Crystal & Case & Theory & Remark & Theoretical ΔE$_g$ on doping (host-like band edges) [eV] \\
\hline
4H-SiC (space group P6₃mc) with 1.56% of the Si atoms replaced by O (7.6×10²⁰ cm⁻³) & q = 0 dopants repeated periodically, hexagonal site bonded to 4 C, r2SCAN lattice constants of the undoped host, Cₛ site symmetry, spin-orbit omitted & TASK on r²SCAN geometries & not checked against measurements; another form is close in energy, and other methods may prefer it; other states lie between the host-like edges & 0.001 \\